First-principles data

KPu₂S₃ in #194 by r2SCAN+rVV10 → d_NN(Pu–S) 2.77 angstrom, d_NN(K–S) 3.18 angstrom
ReTeSeCl₄ in #82 by r2SCAN+rVV10 → d_NN(Te–Cl) 2.36 angstrom, d_NN(Re–Se) 2.43 angstrom, d_NN(Re–Cl) 2.47 angstrom
LaRuZn in #14 by r²SCAN → Ru–Ru nearest-neighbor distance 2.58 angstrom, d_NN(Ru–Zn) 2.58 angstrom, d_NN(La–Ru) 2.63 angstrom
Ca₂FeNpO₆ in #2 by r2SCAN+U → d_NN(Fe–O) 1.99 angstrom, d_NN(Np–O) 2.03 angstrom, d_NN(Ca–O) 2.32 angstrom
Pt₂PdGa in #123 by r²SCAN → d_NN(Pt–Ga) 2.75 angstrom, d_NN(Pt–Pd) 2.75 angstrom
NaLiCuBr₃ in #11 by r²SCAN → d_NN(Cu–Br) 2.48 angstrom, d_NN(Li–Br) 2.62 angstrom, d_NN(Na–Br) 2.90 angstrom
Cs₂NaTbBr₆ elpasolite by r2SCAN+rVV10 → d_NN(Tb–Br) 2.78 angstrom, d_NN(Na–Br) 2.84 angstrom, d_NN(Cs–Br) 3.97 angstrom
Mn₂Pd₅Au₅ in #12 by r²SCAN → d_NN(Mn–Pd) 2.76 angstrom, d_NN(Pd–Au) 2.77 angstrom, Au–Au nearest-neighbor distance 2.81 angstrom
LaZnAl2Si in I4mm by r²SCAN → d_NN(Zn–Si) 2.45 angstrom, d_NN(Zn–Al) 2.54 angstrom, d_NN(La–Si) 3.22 angstrom
RbBePO₄ in #33 by r²SCAN → d_NN(P–O) 1.52 angstrom, d_NN(Be–O) 1.61 angstrom, d_NN(Rb–O) 2.87 angstrom
KPbBi in #44 by r2SCAN+rVV10 → d_NN(Pb–Bi) 3.19 angstrom, d_NN(K–Bi) 3.90 angstrom, d_NN(K–Pb) 3.90 angstrom
TmPtGa in #62 by r²SCAN → d_NN(Pt–Ga) 2.57 angstrom, d_NN(Tm–Pt) 2.86 angstrom